First-principles data

1. amorphous gallium zinc oxide with an atomic Ga:Zn ratio of 1:5, O atom (bonded to 1 Ga and 3 Zn; 3.46 Å from the defect) at interstitial H (charge +1; as a hydroxyl; nearest metals Zn at 2.4 Å, Ga at 2.5 Å, Zn at 2.6 Å, Zn at 2.6 Å and Zn at 2.8 Å): r2SCAN (remark: such values missed their lab check; a learned potential made the glass; includes a lasting rearrangement of the glass) oxygen-17 quadrupolar coupling C_Q 2.80 MHz, η (EFG) 0.71
2. In-Ga-Zn oxide (amorphous, 10:1:1 metal atomic ratio), O atom (bonded to 3 In at 2.08 to 2.14 Å), defect-free, quenched sample 6: LAK on r²SCAN geometries (remark: such values missed their lab check; a learned potential made the glass; the sign means little, as η is near 1) oxygen-17 quadrupolar coupling C_Q -4.88 MHz
3. amorphous InGaZnO4, O atom (neighbours Ga at 1.86 Å (which has 4 O), Zn at 2.05 Å (5 O), Zn at 2.06 Å (4 O), In at 2.20 Å (5 O); 2.38 Å from the defect) at an O vacancy with one H 2.7 Å away (charge -1; as H on metal; the missing O was bonded to 1 In and 2 Zn; the metals nearest to the vacant site are Zn at 1.2 Å, Zn at 1.8 Å, In at 2.3 Å, Ga at 2.9 Å and Ga at 2.9 Å): HSE06 on r²SCAN geometries (remark: such values missed their lab check; a learned potential made the glass; metals trap two of the electrons, and in HSE06 such forms are almost never as stable as charge +1; the sign means little, as η is near 1) oxygen-17 quadrupolar coupling C_Q -1.24 MHz, η (EFG) 0.97
4. In-Ga-Zn oxide (amorphous, 1:4:1 metal atomic ratio), O atom (bonded to 1 In and 2 Ga at 1.82 to 2.10 Å) (the lower in coupling of 2 such), defect-free, quenched sample 4: LAK on r²SCAN geometries (remark: such values missed their lab check; a learned potential made the glass) oxygen-17 quadrupolar coupling C_Q 4.03 MHz
5. In-Ga-Zn oxide (amorphous, 2:3:1 metal atomic ratio), O atom (neighbours Ga at 1.94 Å (which has 5 O), In at 2.12 Å (6 O), Ga at 2.14 Å (5 O), In at 2.25 Å (5 O); 3.74 Å from the defect) at an O vacancy holding one H (charge +1; as H on metal; the missing O was bonded to 1 In and 2 Ga; nearest metals Ga at 1.8 Å, In at 2.2 Å, Ga at 2.5 Å, Ga at 3.4 Å and Ga at 3.8 Å): r2SCAN (remark: such values missed their lab check; a learned potential made the glass; the sign means little, as η is near 1) oxygen-17 quadrupolar coupling C_Q -2.46 MHz, η (EFG) 0.97
6. amorphous In-Ga oxide (In:Ga = 1:1), O atom (bonded to 5 In; 3.56 Å from the defect) at an O vacancy (charge 0; the missing O was bonded to 3 In and 1 Ga; nearest metals Ga at 1.6 Å, In at 2.1 Å, In at 2.3 Å, In at 2.6 Å and In at 3.2 Å): HSE06 on r²SCAN geometries (remark: such values missed their lab check; a learned potential made the glass) oxygen-17 quadrupolar coupling C_Q 2.02 MHz
7. amorphous indium gallium oxide with an atomic In:Ga ratio of 1:5, O atom (bonded to 3 Ga; 2.94 Å from the defect) at an O vacancy holding one H (charge +1; as H on metal; the missing O was bonded to 4 Ga; nearest metals Ga at 1.9 Å, Ga at 2.2 Å, Ga at 2.3 Å, Ga at 2.5 Å and Ga at 3.3 Å): LAK on r²SCAN geometries (remark: such values missed their lab check; a learned potential made the glass) oxygen-17 quadrupolar coupling C_Q 4.60 MHz
8. In-Ga-Zn oxide (amorphous, 3:2:1 metal atomic ratio), O atom (bonded to 1 In, 1 Ga and 1 Zn; 3.91 Å from the defect) at interstitial H (charge -1; as a hydroxyl; nearest metals Ga at 2.5 Å, In at 2.6 Å, Zn at 2.6 Å, Zn at 3.0 Å and In at 3.1 Å): r2SCAN (remark: such values missed their lab check; a learned potential made the glass; it may ionize in a larger cell; metals trap two of the electrons, and in HSE06 such forms are almost never as stable as charge +1; includes a lasting rearrangement of the glass) oxygen-17 quadrupolar coupling C_Q 5.17 MHz, η (EFG) 0.52
9. amorphous gallium zinc oxide with an atomic Ga:Zn ratio of 2:1, O atom (bonded to 2 Ga and 1 Zn; 3.06 Å from the defect) at an O vacancy holding one H (charge +1; as H on metal; the missing O was bonded to 2 Ga and 1 Zn; nearest metals Zn at 1.7 Å, Ga at 1.8 Å, Ga at 3.1 Å, Ga at 3.3 Å and Ga at 3.3 Å): LAK on r²SCAN geometries (remark: such values missed their lab check; a learned potential made the glass) oxygen-17 quadrupolar coupling C_Q -4.18 MHz
10. amorphous indium gallium oxide with an atomic In:Ga ratio of 1:2, O atom (neighbours Ga at 1.88 Å (which has 3 O), Ga at 1.88 Å (4 O), Ga at 1.92 Å (4 O); 2.52 Å from the defect) at an O vacancy holding one H (charge -1; as H on metal; the missing O was bonded to 3 Ga; nearest metals Ga at 1.6 Å, Ga at 2.1 Å, Ga at 2.9 Å, In at 3.1 Å and In at 3.4 Å): r2SCAN (remark: such values missed their lab check; a learned potential made the glass; metals trap two of the electrons, and in HSE06 such forms are almost never as stable as charge +1; includes a lasting rearrangement of the glass) oxygen-17 quadrupolar coupling C_Q 5.86 MHz, η (EFG) 0.10
11. amorphous In-Zn oxide (In:Zn = 5:1), O atom (bonded to 3 In at 2.08 to 2.15 Å), defect-free, quenched sample 6: LAK on r²SCAN geometries (remark: such values missed their lab check; a learned potential made the glass; the sign means little, as η is near 1) oxygen-17 quadrupolar coupling C_Q 2.43 MHz
12. In-Ga-Zn oxide (amorphous, 1:1:4 metal atomic ratio), O atom (bonded to 1 In, 1 Ga and 2 Zn at 1.87 to 2.14 Å) (the lower in coupling of 2 such), defect-free, quenched sample 5: r²SCAN with semicore states (remark: such values missed their lab check; a learned potential made the glass) oxygen-17 quadrupolar coupling C_Q -2.55 MHz